First-principles data

r²SCAN+rVV10 gives one W atom on free-standing monolayer 1H-WS2 with a vacancy of one W and three of its S neighbours (cut from the upper face) (remark: this method missed its lab check) a binding energy at the most stable site, relative to the free atom (positive = bound) of 9.37 eV, an energy relative to bulk W at its deepest site of -1.01 eV and an energy change from an adatom on the pristine sheet to the most stable site of -7.94 eV. r2SCAN gives an O atom (neighbours In at 2.04 Å (which has 6 O), In at 2.08 Å (6 O), In at 2.19 Å (6 O)) in amorphous In-Ga-Zn-O (In:Ga:Zn = 3:1:2) (pristine, quenched model 7) (remark: not checked against measurements; a learned potential made the glass) a ΔE_B(O 1s, initial state) with respect to the pristine-film O average of -0.34 eV.